DFT results

Task: estimate the LDA result for Ba6Al4(B6O13)(B6O14)(BO3)2 in P-1, no. 2.
Answer: unit cell dimension a 6.941 Å, b lattice parameter 13.667 Å, cell length c 14.509 Å, lattice angle α 86.03 °, β 89.31 ° and lattice angle γ 83.30 °